First-principles data

La2TiIr4Ge3 in P-4m2, neutral Ir vacancy (site 2 of 3), 30-atom cell, from the pure elements by r2SCAN+D3(BJ) (remark: doubtful: it includes the strain energy of another functional's geometry) → formation enthalpy 1.95 eV
SnGe3 in R3m, neutral Ge-on-Sn antisite (site 1 of 2), 32-atom cell, Ge-rich by PBEsol → formation enthalpy 0.11 eV
Li1 O6 Sc2 Ta1 in R3, neutral O vacancy (4-fold site), 70-atom supercell, elemental reference states by PBEsol → formation enthalpy 6.24 eV
Se1 Si2, neutral Se-on-Si antisite (next to 2 Se and 2 Si) in a sheet, selenium-rich, 24 atoms/cell by BLYP (remark: doubtful: it includes the strain energy of another functional's geometry) → formation enthalpy 1.72 eV
HCrO2 in Cc, neutral H interstitial, 32-atom cell, from the pure elements by r2SCAN+rVV10 (remark: doubtful: the cell isn't fully relaxed) → formation enthalpy 2.34 eV
HfZr2Rh2NiAl3 in Cm, neutral Rh vacancy, 27-atom cell, from the pure elements by MACE-MPA-0 (machine-learned potential) → formation enthalpy 2.71 eV
Au1 O2 Y1 in P6_3/mmc, neutral O vacancy, 32-atom supercell, elemental reference states by r2SCAN → formation enthalpy 3.91 eV
CaTlTeI in R3m, neutral I interstitial, 28-atom cell, from the pure elements by TPSS (remark: doubtful: it includes the strain energy of another functional's geometry) → formation enthalpy 1.17 eV
Pd5 Si1 Ti1 in P4/mmm, neutral Pd vacancy (11-fold site), 28-atom supercell, elemental reference states by LDA (remark: doubtful: it includes the strain energy of another functional's geometry) → formation enthalpy 2.52 eV
Cd3 Hg3 Se1 Te5 in P1, neutral Cd vacancy (site 3 of 3), 24-atom supercell, elemental reference states by SCAN+rVV10 (remark: doubtful: it includes the strain energy of another functional's geometry) → formation enthalpy 2.45 eV
C1 Sc1 Te1 Y1 in P6_3mc, neutral Te vacancy, 32-atom supercell, elemental reference states by PET-OMat-S (machine-learned potential) → formation enthalpy 2.36 eV
As3 Rh6 Si1 Sr1 in P-6m2, neutral interstitial Rh, 33-atom supercell, elemental reference states by PET-OMat-S (machine-learned potential) → formation enthalpy 4.34 eV
N5 Ta4 V1 in P-6m2, neutral vanadium-on-Ta antisite (site 2 of 2), 40-atom supercell, elemental reference states by r2SCAN+D3(BJ) → formation enthalpy 0.16 eV
Au1 Ca2 Pd3 in R-3m, neutral Au-on-Pd antisite, 24-atom supercell, elemental reference states by vdW-DF2 (remark: doubtful: it includes the strain energy of another functional's geometry) → formation enthalpy 0.29 eV
Ni2 W1 in Immm, neutral W vacancy, nickel-rich, 27 atoms/cell by PET-OMat-S (machine-learned potential) → formation enthalpy 2.05 eV
As2 Ba1 La1 Pd2 in P-3m1, neutral La vacancy, 24-atom supercell, elemental reference states by SevenNet-0 (machine-learned potential) → formation enthalpy 4.32 eV
cristobalite-type GeO2 in P4_12_12, neutral Ge vacancy, oxygen-rich, 24 atoms/cell by HSE06 → formation enthalpy 7.87 eV
Hf6 Sb2 V1 in P31m, neutral interstitial C atom, 27-atom supercell, elemental reference states by SCAN+rVV10 (remark: doubtful: it includes the strain energy of another functional's geometry) → formation enthalpy -1.16 eV
TiNb2WC2 in Pm, neutral C vacancy (next to 2 Nb, 1 Ti and 3 W), 24-atom cell, from the pure elements by r2SCAN → formation enthalpy 2.74 eV
Ca1 Ga2 O4 in Fd-3m, neutral Ca vacancy, 28-atom supercell, elemental reference states by PBEsol → formation enthalpy 8.89 eV
Bi1 Mg14 Mn1 in P-6m2, neutral Mn-on-Mg antisite (next to 1 Bi, 10 Mg and 1 Mn), 32-atom supercell, elemental reference states by HSE06 (remark: doubtful: it includes the strain energy of another functional's geometry) → formation enthalpy 0.26 eV
Hg4 S3 Se1 in P3m1, neutral S vacancy (site 1 of 6), 48-atom supercell, elemental reference states by r2SCAN (remark: doubtful: it includes the strain energy of another functional's geometry) → formation enthalpy 1.00 eV
Mo3 Nb2 Ta1 in Pmma, neutral Ta-on-Nb antisite (next to 4 Mo and 4 Nb), 24-atom supercell, elemental reference states by optB88-vdW (remark: doubtful: it includes the strain energy of another functional's geometry) → formation enthalpy -0.03 eV
HgMgTe2 in R3m, neutral Hg-on-Te antisite (next to 1 Hg and 3 Mg), 28-atom cell, from the pure elements by LDA → formation enthalpy 2.56 eV
Ge3 Mn10 Si3 in P-62m, neutral Mn vacancy (next to 3 Ge, 10 Mn and 2 Si), 32-atom supercell, elemental reference states by PBEsol → formation enthalpy 0.62 eV
La2Au3Al4Ge in P-4m2, neutral La interstitial, 30-atom cell, from the pure elements by HSE06 (remark: doubtful: it includes the strain energy of another functional's geometry) → formation enthalpy 3.40 eV
As1 Pd3 in P1, neutral As-on-Pd antisite (14-fold site), palladium-rich, 32 atoms/cell by PBEsol → formation enthalpy 2.85 eV
As2 In5 P2 Sb1 in Cm, neutral Sb-on-In antisite (next to 3 P and 1 Sb), 30-atom supercell, elemental reference states by HSE06 (remark: doubtful: it includes the strain energy of another functional's geometry) → formation enthalpy 2.07 eV
CuZrI6 in C2, neutral I vacancy (next to 1 Zr), 32-atom cell, from the pure elements by r2SCAN+D3(BJ) → formation enthalpy 0.91 eV
F6 Ti1 Zn1 in P-31c, neutral Ti vacancy, 48-atom supercell, elemental reference states by AM05 (remark: doubtful: it includes the strain energy of another functional's geometry) → formation enthalpy 20.75 eV
Au3 Bi1 Mg4 in R-3m, neutral interstitial B atom, 32-atom supercell, elemental reference states by MACE-MPA-0 (machine-learned potential) → formation enthalpy 2.17 eV
Cl2 Fe2 O4 Sr3 in I4/mmm, neutral Sr vacancy (8-fold site), 33-atom supercell, elemental reference states by LDA (remark: doubtful: it includes the strain energy of another functional's geometry) → formation enthalpy 5.82 eV